Simulation summary

hexagonal Li3N (space group P6/mmm, no. 191), substitutional Pt impurity at the Li site (2-fold site), 1-in-24 doping, with +1% equibiaxial strain parallel to (0001) by hybrid DFT (HSE06) => computed ε(lowest unoccupied) − ε(highest occupied) 0.000 eV, net magnetic moment of the simulation cell (spin only) 1 μ_B, largest local magnetic moment (spin contribution) 0.445 μ_B
rhombohedral ordered Si0.5Ge0.5 (space group R3m, no. 160), substitutional Ga impurity at the Si site (next to 1 Ge and 3 Si), +0.5% biaxial strain in the (0001) plane (cubic {111}), 1 in 16 substituted by GFN1-xTB (tight binding) => computed ε(lowest unoccupied) − ε(highest occupied) 0.000 eV
Ba2SrTi3O9 (space group Amm2), N substituting for O (site 3 of 5), 5.56% N by hybrid DFT (HSE06) => computed ε(lowest unoccupied) − ε(highest occupied) 2.147 eV, net magnetic moment of the simulation cell (spin only) 1 μ_B, largest local magnetic moment (spin contribution) 0.552 μ_B
Pb2SeTe (space group P4mm), neutral Se vacancy, 32-atom cell by DFT (LDA) => computed ε(lowest unoccupied) − ε(highest occupied) 0.000 eV